Relaxed structures from a DFT study of these cases:
- tricarbonyl(cycloheptatriene)molybdenum adsorbed on a full inhibitor layer of trimethoxy(propyl)silane (bound by Si(nPr)(OMe)3 → SiC5H13O2* + CH3O*; 1.7 per nm²) on bare TiN(100)
- the reaction Mo(cht)(CO)3 → Mo(cht)(CO)2* + CO* (Mo(cht)(CO)3 = tricarbonyl(cycloheptatriene)molybdenum) at a full inhibitor layer of trimethoxy(propyl)silane (bound by Si(nPr)(OMe)3 → SiC5H13O2* + CH3O*; 1.7 per nm²) on bare TiN(100)
- the reaction Mo(cht)(CO)3 → C10H7MoO3* + H* (by C-H scission, on the surface's metal atoms; Mo(cht)(CO)3 = tricarbonyl(cycloheptatriene)molybdenum) at a full inhibitor layer of trimethoxy(propyl)silane (bound by Si(nPr)(OMe)3 → SiC5H13O2* + CH3O*; 1.7 per nm²) on bare TiN(100)
- the reaction [CH3O]* + Mo(cht)(CO)3 → [CH3O]Mo(cht)(CO)2* + CO (Mo(cht)(CO)3 = tricarbonyl(cycloheptatriene)molybdenum) at a full inhibitor layer of trimethoxy(propyl)silane (bound by Si(nPr)(OMe)3 → SiC5H13O2* + CH3O*; 1.7 per nm²) on bare TiN(100)
- tricarbonyl(cycloheptatriene)molybdenum adsorbed on a full inhibitor layer of trimethoxy(propyl)silane (bound by Si(nPr)(OMe)3 → SiC5H13O2* + CH3O*; 1.7 per nm²), less one molecule per cell, on bare TiN(100)
- the reaction [CH3O]* + Mo(cht)(CO)3 → [CH3O]Mo(cht)(CO)2* + CO (Mo(cht)(CO)3 = tricarbonyl(cycloheptatriene)molybdenum) at a full inhibitor layer of trimethoxy(propyl)silane (bound by Si(nPr)(OMe)3 → SiC5H13O2* + CH3O*; 1.7 per nm²), less one molecule per cell, on bare TiN(100)
- the reaction Mo(cht)(CO)3 → C10H7MoO3* + H* (by C-H scission, on the surface's metal atoms; Mo(cht)(CO)3 = tricarbonyl(cycloheptatriene)molybdenum) at a full inhibitor layer of trimethoxy(propyl)silane (bound by Si(nPr)(OMe)3 → SiC5H13O2* + CH3O*; 1.7 per nm²), less one molecule per cell, on bare TiN(100)

They can include metastable forms and reference structures, such as a clean host or a free molecule. Learned potentials proposed many of the starting structures, and made any amorphous part.

A slab (C22H40MoN80O9Si2Ti80), relaxed in r2SCAN+rVV10 with the first 80 atoms held:
234
Lattice="13.3585 0 0 0 13.3585 0 0 0 27.5" pbc="T T F"
N 0 0 6
N 6.679 0 6
Ti 4.676 0.668 6
Ti 11.355 0.668 6
N 2.672 1.336 6
N 9.351 1.336 6
Ti 0.668 2.004 6
Ti 7.347 2.004 6
N 5.343 2.672 6
N 12.023 2.672 6
Ti 3.34 3.34 6
Ti 10.019 3.34 6
N 1.336 4.008 6
N 8.015 4.008 6
Ti 6.011 4.676 6
Ti 12.691 4.676 6
N 4.008 5.343 6
N 10.687 5.343 6
Ti 2.004 6.011 6
Ti 8.683 6.011 6
N 0 6.679 6
N 6.679 6.679 6
Ti 4.676 7.347 6
Ti 11.355 7.347 6
N 2.672 8.015 6
N 9.351 8.015 6
Ti 0.668 8.683 6
Ti 7.347 8.683 6
N 5.343 9.351 6
N 12.023 9.351 6
Ti 3.34 10.019 6
Ti 10.019 10.019 6
N 1.336 10.687 6
N 8.015 10.687 6
Ti 6.011 11.355 6
Ti 12.691 11.355 6
N 4.008 12.023 6
N 10.687 12.023 6
Ti 2.004 12.691 6
Ti 8.683 12.691 6
Ti 0 0 8.112
Ti 6.679 0 8.112
N 4.676 0.668 8.112
N 11.355 0.668 8.112
Ti 2.672 1.336 8.112
Ti 9.351 1.336 8.112
N 0.668 2.004 8.112
N 7.347 2.004 8.112
Ti 5.343 2.672 8.112
Ti 12.023 2.672 8.112
N 3.34 3.34 8.112
N 10.019 3.34 8.112
Ti 1.336 4.008 8.112
Ti 8.015 4.008 8.112
N 6.011 4.676 8.112
N 12.691 4.676 8.112
Ti 4.008 5.343 8.112
Ti 10.687 5.343 8.112
N 2.004 6.011 8.112
N 8.683 6.011 8.112
Ti 0 6.679 8.112
Ti 6.679 6.679 8.112
N 4.676 7.347 8.112
N 11.355 7.347 8.112
Ti 2.672 8.015 8.112
Ti 9.351 8.015 8.112
N 0.668 8.683 8.112
N 7.347 8.683 8.112
Ti 5.343 9.351 8.112
Ti 12.023 9.351 8.112
N 3.34 10.019 8.112
N 10.019 10.019 8.112
Ti 1.336 10.687 8.112
Ti 8.015 10.687 8.112
N 6.011 11.355 8.112
N 12.691 11.355 8.112
Ti 4.008 12.023 8.112
Ti 10.687 12.023 8.112
N 2.004 12.691 8.112
N 8.683 12.691 8.112
Ti 11.34 0.643 10.204
Ti 4.683 0.668 10.242
N 2.669 1.339 10.235
N 9.342 1.338 10.232
Ti 0.661 2 10.201
Ti 7.333 1.998 10.2
N 5.343 2.67 10.24
N 12.027 2.668 10.233
Ti 10.022 3.333 10.228
Ti 3.359 3.356 10.22
N 1.338 4.007 10.233
N 8.004 4.001 10.239
Ti 5.978 4.673 10.215
Ti 12.693 4.702 10.221
N 10.692 5.35 10.235
Ti 2.021 6.022 10.218
Ti 8.689 6.007 10.228
N 0.01 6.68 10.236
N 6.674 6.679 10.233
Ti 4.657 7.335 10.224
Ti 11.365 7.354 10.189
N 2.673 8.021 10.247
N 9.355 8.022 10.238
Ti 0.661 8.669 10.241
Ti 7.335 8.689 10.209
N 5.345 9.346 10.247
N 12.026 9.349 10.244
Ti 3.365 10.006 10.235
Ti 10.046 10.038 10.216
N 1.337 10.683 10.239
N 8.014 10.688 10.235
Ti 5.992 11.372 10.245
Ti 12.662 11.352 10.22
N 4.005 12.02 10.246
Ti 2.02 12.681 10.209
Ti 8.695 12.693 10.219
N 0.002 13.355 10.232
N 6.683 -0.001 10.253
N 4.003 5.346 10.263
N 10.683 12.024 10.26
Ti 2.643 1.31 12.215
Ti 9.447 1.323 12.223
Ti 12.047 2.686 12.218
Ti 1.347 3.98 12.217
Ti 8.044 4.095 12.219
Ti 10.662 5.258 12.22
Ti 6.658 6.667 12.217
Ti 9.258 8.019 12.22
Ti 1.359 10.689 12.216
Ti 8.045 10.686 12.218
Ti 13.339 13.348 12.219
Ti 5.217 2.736 12.28
N 6.021 4.682 12.329
Ti 0.116 6.626 12.273
N 4.688 7.348 12.327
Ti 2.684 8.034 12.308
N 0.661 8.698 12.333
N 7.363 8.675 12.345
Ti 5.389 9.371 12.311
Ti 12.045 9.485 12.29
N 10.009 10.009 12.337
Ti 3.971 12.026 12.311
N 1.982 12.697 12.347
N 8.679 12.698 12.327
Ti 6.636 13.229 12.294
N 4.661 0.675 12.355
N 11.367 0.685 12.354
N 0.665 1.998 12.381
N 3.313 3.328 12.366
N 10.023 3.334 12.397
N 12.693 4.665 12.377
N 2.001 6.005 12.359
N 8.678 6.013 12.402
N 3.335 10.021 12.36
N 6.02 11.344 12.387
N 12.709 11.368 12.369
Ti 3.98 5.374 12.531
Ti 10.666 12.034 12.52
N 7.38 2.028 12.675
N 11.309 7.317 12.692
Si 7.037 1.882 14.33
Si 11.698 7.454 14.339
O 4.052 5.387 14.405
O 10.597 12.021 14.402
O 6.794 0.251 14.537
O 5.569 2.651 14.492
O 13.214 6.778 14.483
O 2.566 8.098 14.523
O 11.901 9.097 14.509
O 3.748 12.054 14.55
H 9.722 1.105 14.587
O 5.75 9.266 14.571
H 5.79 6.477 14.732
H 8.757 7.668 14.768
H 8.619 11.571 14.79
H 11.005 3.204 15.045
H 4.051 1.429 15.2
H 8.567 3.546 15.158
H 1.464 5.742 15.189
H 9.795 10.302 15.198
C 9.638 11.388 15.177
H 3.808 3.203 15.345
H 10.344 5.701 15.333
C 5.031 5.865 15.258
C 4.525 2.387 15.434
H 13.254 4.892 15.353
C 0.405 5.858 15.426
H 0.354 9.53 15.436
H 12.475 10.83 15.413
C 9.581 1.66 15.529
C 8.313 2.534 15.51
C 2.854 8.764 15.455
C 5.062 9.482 15.513
C 12.65 9.761 15.534
C 3.593 11.305 15.457
H 6.441 11.837 15.5
C 10.542 6.747 15.613
C 6.516 12.895 15.744
H 11.727 1.777 15.811
C 10.857 2.438 15.814
H 5.57 5.042 15.752
C 9.213 7.5 15.756
H 4.599 6.515 16.033
H 7.966 5.787 16.201
H 9.404 8.495 16.166
H 9.659 11.759 16.214
H 5.569 13.217 16.176
H 9.457 0.859 16.264
H 4.931 2.359 16.449
H 0.302 6.256 16.439
H 7.917 2.672 16.523
H 12.296 9.441 16.519
H 7.327 13.047 16.46
H 11.045 6.693 16.588
C 8.202 6.767 16.625
H 7.268 7.329 16.706
H 10.806 2.944 16.782
Mo 3.702 9.897 16.778
H 8.596 6.609 17.633
H 4.929 7.432 18.346
H 5.991 11.44 18.345
H 2.573 7.483 18.434
H 3.912 12.561 18.435
C 5.123 10.824 18.55
C 3.085 8.422 18.627
C 4.478 8.394 18.561
C 3.896 11.49 18.623
H 1.174 9.349 18.695
C 2.239 9.548 18.718
C 2.605 10.931 18.717
H 1.779 11.631 18.691
H 6.417 9.18 18.907
C 5.386 9.456 19.135
H 5.303 9.482 20.231

A slab (C22H40MoN80O9Si2Ti80), relaxed in r2SCAN+rVV10 with the first 80 atoms held:
234
Lattice="13.3585 0 0 0 13.3585 0 0 0 27.5" pbc="T T F"
N 0 0 6
N 6.679 0 6
Ti 4.676 0.668 6
Ti 11.355 0.668 6
N 2.672 1.336 6
N 9.351 1.336 6
Ti 0.668 2.004 6
Ti 7.347 2.004 6
N 5.343 2.672 6
N 12.023 2.672 6
Ti 3.34 3.34 6
Ti 10.019 3.34 6
N 1.336 4.008 6
N 8.015 4.008 6
Ti 6.011 4.676 6
Ti 12.691 4.676 6
N 4.008 5.343 6
N 10.687 5.343 6
Ti 2.004 6.011 6
Ti 8.683 6.011 6
N 0 6.679 6
N 6.679 6.679 6
Ti 4.676 7.347 6
Ti 11.355 7.347 6
N 2.672 8.015 6
N 9.351 8.015 6
Ti 0.668 8.683 6
Ti 7.347 8.683 6
N 5.343 9.351 6
N 12.023 9.351 6
Ti 3.34 10.019 6
Ti 10.019 10.019 6
N 1.336 10.687 6
N 8.015 10.687 6
Ti 6.011 11.355 6
Ti 12.691 11.355 6
N 4.008 12.023 6
N 10.687 12.023 6
Ti 2.004 12.691 6
Ti 8.683 12.691 6
Ti 0 0 8.112
Ti 6.679 0 8.112
N 4.676 0.668 8.112
N 11.355 0.668 8.112
Ti 2.672 1.336 8.112
Ti 9.351 1.336 8.112
N 0.668 2.004 8.112
N 7.347 2.004 8.112
Ti 5.343 2.672 8.112
Ti 12.023 2.672 8.112
N 3.34 3.34 8.112
N 10.019 3.34 8.112
Ti 1.336 4.008 8.112
Ti 8.015 4.008 8.112
N 6.011 4.676 8.112
N 12.691 4.676 8.112
Ti 4.008 5.343 8.112
Ti 10.687 5.343 8.112
N 2.004 6.011 8.112
N 8.683 6.011 8.112
Ti 0 6.679 8.112
Ti 6.679 6.679 8.112
N 4.676 7.347 8.112
N 11.355 7.347 8.112
Ti 2.672 8.015 8.112
Ti 9.351 8.015 8.112
N 0.668 8.683 8.112
N 7.347 8.683 8.112
Ti 5.343 9.351 8.112
Ti 12.023 9.351 8.112
N 3.34 10.019 8.112
N 10.019 10.019 8.112
Ti 1.336 10.687 8.112
Ti 8.015 10.687 8.112
N 6.011 11.355 8.112
N 12.691 11.355 8.112
Ti 4.008 12.023 8.112
Ti 10.687 12.023 8.112
N 2.004 12.691 8.112
N 8.683 12.691 8.112
N 0.005 0 10.219
N 6.686 0.002 10.249
Ti 11.369 0.63 10.212
Ti 4.684 0.666 10.245
N 2.674 1.341 10.237
N 9.353 1.334 10.23
Ti 0.665 1.988 10.215
Ti 7.333 1.997 10.203
N 12.03 2.667 10.238
Ti 10.023 3.335 10.226
Ti 3.35 3.364 10.229
N 1.339 4 10.247
N 8.005 4 10.236
Ti 5.982 4.668 10.221
Ti 12.715 4.696 10.238
N 10.695 5.346 10.236
Ti 2.012 6.001 10.22
Ti 8.685 6.009 10.229
N 0.008 6.677 10.247
N 6.673 6.679 10.231
Ti 4.662 7.321 10.201
Ti 11.359 7.348 10.199
N 2.67 8.021 10.235
N 9.357 8.021 10.233
Ti 0.644 8.669 10.241
Ti 7.348 8.684 10.213
N 5.343 9.349 10.236
N 12.023 9.353 10.241
Ti 3.35 10.032 10.215
Ti 10.049 10.036 10.217
N 1.331 10.684 10.24
N 8.016 10.686 10.233
Ti 6.001 11.38 10.238
Ti 12.673 11.372 10.233
N 4.001 12.028 10.245
Ti 1.994 12.695 10.206
Ti 8.695 12.691 10.214
N 5.339 2.669 10.257
N 4.004 5.344 10.267
N 10.685 12.022 10.263
Ti 2.654 1.306 12.229
Ti 9.453 1.319 12.211
Ti 12.047 2.687 12.219
Ti 8.047 4.097 12.215
Ti 10.663 5.254 12.219
Ti 6.659 6.673 12.215
Ti 2.683 8.046 12.22
Ti 9.244 8.022 12.221
Ti 5.358 9.373 12.225
Ti 1.363 10.682 12.217
Ti 8.035 10.68 12.215
N 11.352 0.681 12.346
N 0.674 2 12.299
Ti 5.219 2.734 12.302
Ti 1.36 3.96 12.303
Ti 0.12 6.618 12.289
N 4.681 7.375 12.316
Ti 12.044 9.483 12.281
N 10.002 10.006 12.329
Ti 3.977 12.022 12.301
N 2.004 12.69 12.288
N 8.681 12.693 12.306
Ti 6.638 13.226 12.293
N 4.673 0.67 12.351
N 3.336 3.335 12.365
N 10.025 3.333 12.392
N 6.021 4.682 12.361
N 12.691 4.663 12.39
N 2.006 6.024 12.361
N 8.679 6.016 12.399
N 0.673 8.692 12.363
N 7.335 8.681 12.394
N 3.334 10.013 12.384
N 6.009 11.336 12.414
N 12.699 11.349 12.368
Ti 13.353 13.339 12.35
Ti 3.99 5.396 12.519
Ti 10.656 12.028 12.532
N 7.393 2.017 12.641
N 11.31 7.328 12.665
Si 7.117 1.877 14.308
Si 11.647 7.485 14.32
O 3.949 5.633 14.388
O 10.524 11.989 14.393
C 0.036 0.055 14.535
O 6.942 0.233 14.508
O 13.149 6.805 14.548
O 11.862 9.125 14.502
H 9.953 1.304 14.623
O 5.617 2.544 14.56
O 1.49 3.402 14.597
H 8.871 8.091 14.631
O 3.555 12.33 14.592
H 2.739 7.273 14.774
H 8.557 11.479 14.77
H 4.481 7.517 15.042
H 11.039 3.47 15.106
H 8.578 3.624 15.078
H 10.194 5.753 15.148
H 7.721 5.953 15.108
C 3.672 6.771 15.116
C 2.754 13.057 15.076
C 1.559 2.355 15.151
C 9.573 11.401 15.204
H 0.371 9.573 15.287
H 1.209 5.63 15.432
H 9.788 10.336 15.362
H 12.464 10.838 15.428
H 6.258 11.906 15.441
C 8.378 2.61 15.46
C 10.4 6.773 15.505
C 12.672 9.77 15.49
O 12.797 0.017 15.564
C 9.705 1.838 15.554
H 5.662 4.36 15.571
H 12.918 5.008 15.58
C 0.173 5.911 15.599
C 9.081 7.561 15.575
C 5.234 3.363 15.673
H 4.151 3.45 15.657
C 6.397 12.962 15.668
H 5.428 0.038 15.913
C 10.876 2.743 15.911
C 7.876 6.692 15.901
H 6.963 7.287 15.987
H 11.797 2.176 16.051
Mo 1.566 0.747 16.193
H 3.524 6.535 16.181
H 9.535 11.895 16.187
H 9.605 1.033 16.289
H 9.185 8.363 16.312
H 7.965 2.768 16.463
H 10.817 6.643 16.51
H 12.417 9.398 16.487
H 7.09 13.07 16.506
H 5.564 2.897 16.606
H 0.075 6.413 16.565
H 10.672 3.306 16.827
H 8.021 6.15 16.839
H 4.339 1.21 17.19
C 3.356 0.922 17.544
H 2.896 3.019 17.725
H 2.031 11.184 17.654
C 2.519 2.014 17.895
C 1.983 12.231 17.93
H 4.1 12.308 17.869
H 13.245 12.092 17.997
C 0.726 12.77 18.128
C 3.28 12.929 18.236
C 1.166 1.923 18.271
C 0.352 0.761 18.355
H 0.643 2.866 18.39
H 12.65 0.94 18.489
H 3.423 13.034 19.32

A slab (C22H40MoN80O9Si2Ti80), relaxed in r2SCAN+rVV10 with the first 80 atoms held:
234
Lattice="13.3585 0 0 0 13.3585 0 0 0 27.5" pbc="T T F"
N 0 0 6
N 6.679 0 6
Ti 4.676 0.668 6
Ti 11.355 0.668 6
N 2.672 1.336 6
N 9.351 1.336 6
Ti 0.668 2.004 6
Ti 7.347 2.004 6
N 5.343 2.672 6
N 12.023 2.672 6
Ti 3.34 3.34 6
Ti 10.019 3.34 6
N 1.336 4.008 6
N 8.015 4.008 6
Ti 6.011 4.676 6
Ti 12.691 4.676 6
N 4.008 5.343 6
N 10.687 5.343 6
Ti 2.004 6.011 6
Ti 8.683 6.011 6
N 0 6.679 6
N 6.679 6.679 6
Ti 4.676 7.347 6
Ti 11.355 7.347 6
N 2.672 8.015 6
N 9.351 8.015 6
Ti 0.668 8.683 6
Ti 7.347 8.683 6
N 5.343 9.351 6
N 12.023 9.351 6
Ti 3.34 10.019 6
Ti 10.019 10.019 6
N 1.336 10.687 6
N 8.015 10.687 6
Ti 6.011 11.355 6
Ti 12.691 11.355 6
N 4.008 12.023 6
N 10.687 12.023 6
Ti 2.004 12.691 6
Ti 8.683 12.691 6
Ti 0 0 8.112
Ti 6.679 0 8.112
N 4.676 0.668 8.112
N 11.355 0.668 8.112
Ti 2.672 1.336 8.112
Ti 9.351 1.336 8.112
N 0.668 2.004 8.112
N 7.347 2.004 8.112
Ti 5.343 2.672 8.112
Ti 12.023 2.672 8.112
N 3.34 3.34 8.112
N 10.019 3.34 8.112
Ti 1.336 4.008 8.112
Ti 8.015 4.008 8.112
N 6.011 4.676 8.112
N 12.691 4.676 8.112
Ti 4.008 5.343 8.112
Ti 10.687 5.343 8.112
N 2.004 6.011 8.112
N 8.683 6.011 8.112
Ti 0 6.679 8.112
Ti 6.679 6.679 8.112
N 4.676 7.347 8.112
N 11.355 7.347 8.112
Ti 2.672 8.015 8.112
Ti 9.351 8.015 8.112
N 0.668 8.683 8.112
N 7.347 8.683 8.112
Ti 5.343 9.351 8.112
Ti 12.023 9.351 8.112
N 3.34 10.019 8.112
N 10.019 10.019 8.112
Ti 1.336 10.687 8.112
Ti 8.015 10.687 8.112
N 6.011 11.355 8.112
N 12.691 11.355 8.112
Ti 4.008 12.023 8.112
Ti 10.687 12.023 8.112
N 2.004 12.691 8.112
N 8.683 12.691 8.112
Ti 11.337 0.638 10.203
Ti 4.683 0.666 10.237
N 2.668 1.34 10.233
N 9.343 1.332 10.234
Ti 0.661 2 10.201
Ti 7.336 1.997 10.224
N 5.343 2.669 10.233
N 12.027 2.667 10.232
Ti 10.026 3.339 10.224
Ti 3.36 3.356 10.214
N 1.338 4.007 10.231
N 8.006 4.004 10.233
Ti 5.98 4.672 10.209
Ti 12.694 4.703 10.219
N 10.693 5.354 10.235
Ti 2.021 6.021 10.213
Ti 8.689 6.011 10.231
N 0.01 6.681 10.232
N 6.674 6.684 10.236
Ti 4.658 7.333 10.214
Ti 11.365 7.359 10.195
N 2.673 8.021 10.239
N 9.356 8.025 10.245
Ti 0.665 8.668 10.237
Ti 7.343 8.705 10.218
N 12.022 9.351 10.244
Ti 3.361 10.013 10.22
Ti 10.029 10.044 10.233
N 1.334 10.686 10.235
Ti 6.006 11.369 10.244
Ti 12.654 11.352 10.217
N 4.008 12.022 10.241
Ti 2.018 12.684 10.207
Ti 8.694 12.667 10.238
N 0 13.355 10.228
N 4.004 5.345 10.258
N 5.344 9.348 10.255
N 8.01 10.684 10.263
N 10.681 12.023 10.271
N 6.687 13.355 10.263
Ti 2.641 1.311 12.215
Ti 9.453 1.322 12.219
Ti 12.051 2.69 12.216
Ti 1.35 3.979 12.214
Ti 8.05 4.101 12.21
Ti 10.669 5.264 12.222
Ti 6.655 6.673 12.22
Ti 9.259 8.012 12.234
Ti 1.368 10.691 12.21
Ti 13.339 13.349 12.214
N 4.666 0.68 12.343
N 11.367 0.684 12.342
Ti 5.214 2.729 12.27
N 6.025 4.682 12.312
Ti 0.124 6.625 12.269
N 4.685 7.349 12.31
Ti 2.687 8.028 12.301
N 0.671 8.7 12.33
N 7.34 8.657 12.329
Ti 5.348 9.373 12.31
Ti 12.049 9.484 12.286
N 3.325 10.032 12.324
Ti 8.037 10.664 12.346
Ti 3.968 12.044 12.317
N 8.685 12.698 12.349
Ti 6.642 13.231 12.303
N 0.664 1.998 12.38
N 3.312 3.327 12.357
N 10.027 3.336 12.387
N 12.697 4.665 12.375
N 2.01 6.001 12.358
N 8.679 6.015 12.399
N 10.017 10.009 12.354
N 5.998 11.347 12.356
N 12.709 11.367 12.352
N 1.982 12.699 12.353
Ti 3.987 5.37 12.532
N 7.377 2.033 12.621
Ti 10.657 12.028 12.609
N 11.326 7.324 12.7
Si 7.07 1.955 14.291
Si 11.759 7.478 14.34
O 5.572 2.665 14.446
O 4.137 5.36 14.382
O 10.728 12.066 14.43
O 13.271 6.791 14.454
O 2.804 8.093 14.483
O 12.001 9.123 14.499
O 7.716 10.347 14.516
O 3.954 12.13 14.49
O 6.897 0.343 14.601
H 9.79 1.261 14.607
H 8.824 7.576 14.656
H 5.671 6.675 14.843
H 11.069 3.373 14.997
H 8.608 3.705 14.962
C 3.73 8.679 14.957
C 6.708 9.914 15.012
H 6.015 4.941 15.124
C 4.401 11.205 15.115
C 5.234 5.714 15.166
H 1.575 5.868 15.198
H 0.592 9.334 15.196
H 12.909 10.796 15.231
H 4.147 1.409 15.277
H 3.805 3.176 15.31
C 4.566 2.407 15.433
C 8.347 2.729 15.401
H 0.053 4.938 15.378
H 10.467 5.736 15.421
C 0.51 5.931 15.428
C 12.947 9.721 15.398
C 9.615 1.863 15.515
C 10.618 6.807 15.626
C 9.264 7.521 15.666
C 10.257 11.698 15.681
C 10.877 2.659 15.806
H 10.207 10.606 15.776
H 11.746 2.002 15.895
H 9.248 12.087 15.851
C 6.723 13.19 15.931
H 9.397 8.559 15.981
Mo 5.033 9.678 15.992
H 7.091 12.171 15.953
H 8.069 5.806 16.212
H 4.937 5.861 16.21
H 5.668 13.19 16.201
H 9.464 1.106 16.289
H 4.998 2.479 16.434
H 7.946 2.965 16.393
H 0.377 6.349 16.428
H 12.665 9.504 16.431
H 10.918 12.088 16.468
H 7.286 0.444 16.642
C 8.266 6.821 16.57
H 11.09 6.847 16.616
H 7.319 7.36 16.611
H 10.781 3.228 16.734
H 3.355 7.5 17.455
H 8.653 6.746 17.589
C 4.159 8.155 17.778
H 2.716 9.777 17.826
C 3.767 9.522 17.917
H 6.686 11.252 17.907
C 6.111 10.331 17.994
C 4.701 10.569 18.072
H 4.318 11.585 18.106
C 5.213 7.471 18.493
H 7.902 9.26 18.458
H 5.045 6.4 18.608
C 6.873 9.338 18.847
C 6.349 7.958 19.021
H 7.003 7.27 19.548
H 6.997 9.794 19.842

A slab (C12H32N80O6Si2Ti80), relaxed in r2SCAN+rVV10 with the first 80 atoms held:
212
Lattice="13.3585 0 0 0 13.3585 0 0 0 25" pbc="T T F"
N 0 0 6
N 6.679 0 6
Ti 4.676 0.668 6
Ti 11.355 0.668 6
N 2.672 1.336 6
N 9.351 1.336 6
Ti 0.668 2.004 6
Ti 7.347 2.004 6
N 5.343 2.672 6
N 12.023 2.672 6
Ti 3.34 3.34 6
Ti 10.019 3.34 6
N 1.336 4.008 6
N 8.015 4.008 6
Ti 6.011 4.676 6
Ti 12.691 4.676 6
N 4.008 5.343 6
N 10.687 5.343 6
Ti 2.004 6.011 6
Ti 8.683 6.011 6
N 0 6.679 6
N 6.679 6.679 6
Ti 4.676 7.347 6
Ti 11.355 7.347 6
N 2.672 8.015 6
N 9.351 8.015 6
Ti 0.668 8.683 6
Ti 7.347 8.683 6
N 5.343 9.351 6
N 12.023 9.351 6
Ti 3.34 10.019 6
Ti 10.019 10.019 6
N 1.336 10.687 6
N 8.015 10.687 6
Ti 6.011 11.355 6
Ti 12.691 11.355 6
N 4.008 12.023 6
N 10.687 12.023 6
Ti 2.004 12.691 6
Ti 8.683 12.691 6
Ti 0 0 8.112
Ti 6.679 0 8.112
N 4.676 0.668 8.112
N 11.355 0.668 8.112
Ti 2.672 1.336 8.112
Ti 9.351 1.336 8.112
N 0.668 2.004 8.112
N 7.347 2.004 8.112
Ti 5.343 2.672 8.112
Ti 12.023 2.672 8.112
N 3.34 3.34 8.112
N 10.019 3.34 8.112
Ti 1.336 4.008 8.112
Ti 8.015 4.008 8.112
N 6.011 4.676 8.112
N 12.691 4.676 8.112
Ti 4.008 5.343 8.112
Ti 10.687 5.343 8.112
N 2.004 6.011 8.112
N 8.683 6.011 8.112
Ti 0 6.679 8.112
Ti 6.679 6.679 8.112
N 4.676 7.347 8.112
N 11.355 7.347 8.112
Ti 2.672 8.015 8.112
Ti 9.351 8.015 8.112
N 0.668 8.683 8.112
N 7.347 8.683 8.112
Ti 5.343 9.351 8.112
Ti 12.023 9.351 8.112
N 3.34 10.019 8.112
N 10.019 10.019 8.112
Ti 1.336 10.687 8.112
Ti 8.015 10.687 8.112
N 6.011 11.355 8.112
N 12.691 11.355 8.112
Ti 4.008 12.023 8.112
Ti 10.687 12.023 8.112
N 2.004 12.691 8.112
N 8.683 12.691 8.112
N 0.001 -0.001 10.234
N 6.687 0.004 10.246
Ti 11.345 0.639 10.207
Ti 4.688 0.678 10.238
N 2.67 1.341 10.238
N 9.346 1.337 10.236
Ti 0.663 2.005 10.204
Ti 7.334 1.995 10.189
N 5.344 2.671 10.242
N 12.027 2.668 10.236
Ti 10.022 3.334 10.229
Ti 3.359 3.358 10.223
N 1.338 4.006 10.234
N 8.004 3.999 10.241
Ti 5.979 4.669 10.221
Ti 12.693 4.703 10.223
N 10.69 5.35 10.239
Ti 2.015 6.011 10.215
Ti 8.686 6.007 10.231
N 0.005 6.681 10.236
N 6.676 6.677 10.232
Ti 4.669 7.32 10.2
Ti 11.36 7.354 10.183
N 2.672 8.018 10.235
N 9.358 8.021 10.242
Ti 0.644 8.674 10.239
Ti 7.35 8.685 10.213
N 5.345 9.347 10.235
N 12.02 9.349 10.246
Ti 3.346 10.014 10.206
Ti 10.045 10.038 10.222
N 1.332 10.684 10.237
N 8.018 10.686 10.237
Ti 6.013 11.378 10.234
Ti 12.667 11.35 10.223
N 4.005 12.024 10.233
Ti 2.004 12.687 10.207
Ti 8.694 12.691 10.223
N 4.003 5.344 10.264
N 10.685 12.023 10.264
Ti 2.646 1.306 12.219
Ti 9.45 1.322 12.225
Ti 12.049 2.686 12.22
Ti 1.351 3.982 12.22
Ti 8.044 4.094 12.222
Ti 10.662 5.257 12.224
Ti 6.658 6.672 12.217
Ti 2.688 8.035 12.22
Ti 9.25 8.022 12.231
Ti 5.359 9.367 12.224
Ti 1.367 10.686 12.217
Ti 8.038 10.682 12.222
Ti 3.983 12.016 12.221
Ti 13.342 13.346 12.224
Ti 5.212 2.736 12.284
N 6.018 4.683 12.338
Ti 0.124 6.633 12.272
N 4.68 7.37 12.332
Ti 12.047 9.482 12.291
N 10.009 10.006 12.344
N 8.678 12.695 12.339
Ti 6.638 13.225 12.287
N 4.661 0.662 12.372
N 11.368 0.683 12.357
N 0.667 1.997 12.383
N 3.314 3.33 12.377
N 10.024 3.333 12.403
N 12.696 4.668 12.382
N 2.008 6.017 12.369
N 8.675 6.012 12.405
N 0.677 8.694 12.361
N 7.341 8.68 12.395
N 3.341 10.016 12.388
N 6.003 11.336 12.41
N 12.711 11.365 12.371
N 2.002 12.689 12.388
Ti 3.984 5.387 12.513
Ti 10.663 12.029 12.526
N 7.383 2.025 12.692
N 11.307 7.313 12.711
Si 7.025 1.865 14.336
Si 11.714 7.447 14.349
O 4.068 5.473 14.414
O 10.617 11.999 14.413
O 6.782 0.222 14.528
O 5.561 2.634 14.501
O 13.244 6.791 14.508
O 11.91 9.092 14.523
H 9.723 1.098 14.622
H 8.739 7.462 14.786
H 5.495 6.905 14.854
H 9.458 10.384 14.96
H 5.998 5.214 15.107
H 8.661 11.975 15.059
H 10.983 3.185 15.151
H 8.547 3.511 15.187
H 13.209 4.819 15.171
H 1.432 5.649 15.192
C 5.141 5.906 15.176
C 9.618 11.448 15.201
H 3.917 1.697 15.34
H 10.439 5.67 15.422
C 0.363 5.763 15.379
H 0.397 9.529 15.36
H 12.511 10.824 15.401
H 4.98 13.019 15.38
C 8.289 2.5 15.539
C 4.565 2.559 15.52
H 3.981 3.477 15.464
C 12.696 9.756 15.513
H 6.313 11.854 15.515
C 6.054 12.912 15.55
C 9.556 1.628 15.573
C 10.59 6.736 15.651
C 9.232 7.435 15.769
H 11.694 1.751 15.911
C 10.819 2.406 15.904
H 9.383 8.478 16.063
H 4.864 5.992 16.237
H 9.412 0.811 16.285
H 9.879 11.511 16.269
H 8.101 5.716 16.447
H 0.201 6.049 16.421
H 5.034 2.465 16.504
H 7.884 2.638 16.548
H 12.393 9.432 16.513
H 6.315 13.313 16.534
H 11.101 6.753 16.623
C 8.297 6.747 16.754
H 7.337 7.264 16.82
H 10.742 2.894 16.879
H 8.738 6.718 17.754
